DFT results

Q: What does r²SCAN ΔSCF on r²SCAN+rVV10 geometries give for a Sb atom (in C4H12N2Sb; bonded to 2 N, and to O of the surface) of the adsorbed product of the step O-H* + Sb(NMe2)3 → O-Sb(NMe2)2* + HNMe2 on hydroxylated monoclinic HfO2(-111), with 2.3 terminal OH and 2.3 bridging OH per nm² (coverage 0.76 per nm²) (remark: its lab check passed, but had no case like this; its calibration, in a metal, may not carry over; the product may have lower forms; less sure, as electrons probably drifted into a level that the hole pulls down)?
A: The Sb 3d5/2 core-level binding energy (CLBE, from the surface's pre-adsorption vacuum level, aligned to one measured peak) is 535.24 eV.